Simulation summary

MACE-MPA-0 (machine-learned potential) predicts that BaMgCu5P2 (space group P4/mmm) has an incompressibility of 68 GPa.